Computed values

[r2SCAN+rVV10] Sb16Se3 (0001) [R-3m], top layer Sb, then Sb, Sb, Sb and Sb and, on the other side, top layer Se, then Sb: avg. surface energy γs = 0.24 J/m^2, average tensile surface stress (τ11 + τ22)/2 = 0.8 N/m
[r2SCAN meta-GGA] La3Co2Zn2 (100) [C2/m], top layer Zn, then La and, on the other side, top layer La, then Co: avg. surface energy γs = 1.04 J/m^2, average tensile surface stress (τ11 + τ22)/2 = 0.4 N/m